{"compound": "Ca2 Nb1 O6 Ti1", "space_group": "#14", "method": "r2SCAN meta-GGA", "shear modulus [GPa]": 98, "Young's modulus [GPa]": 250}